HfZr2Ga intermetallic (No. 123) / DFT-r2SCAN / avg. Bader vol. (Hf) 20.0 Å3 / avg. Bader vol. (Zr) 18.5 Å3 / avg. Bader vol. (Ga) 24.1 Å3
KSrBi (Pnma) / r2SCAN+rVV10 / avg. Bader vol. (K) 25.5 Å3 / avg. Bader vol. (Sr) 24.8 Å3 / avg. Bader vol. (Bi) 72.7 Å3